amorphous InGaZnO4 of low density (5.24 g/cm³), In atom (bonded to 4 O at 2.04 to 2.12 Å), defect-free, quenched sample 1 by LAK on r²SCAN geometries (remark: such values missed their lab check, which had only other elements; a learned potential made the glass) -> quadrupole coupling constant C_Q of ¹¹⁵In -223 MHz